Computed values

We ran r²SCAN+rVV10 on an F atom (bonded to 3 Co of the surface; one of 2 alike) of reacted XeF2 (split into Xe (with no bond to the surface) and 2 × F (on Co)) on clean (0001) surface of cobalt (adsorbate coverage of 1.19 per nm²) (remark: other products may be lower) and found that its closest F–Co contact distance to the surface is 2.00 Å, its maximum F–Co bond distance to the substrate is 2.06 Å and its perpendicular height above the outermost heavy atom of the adsorbate-free substrate is 1.5 Å.